NaBiZr2O6 in C2/m | HSE06 | average nearest-neighbor distance at the 5-coordinate Zr site 2.052 Å
PbZrO3 in #11 | r2SCAN | average nearest-neighbor distance at the 5-coordinate Zr site 2.125 Å
K2Zr2O5 in #12 | r2SCAN | average nearest-neighbor distance at the 5-coordinate Zr site 2.057 Å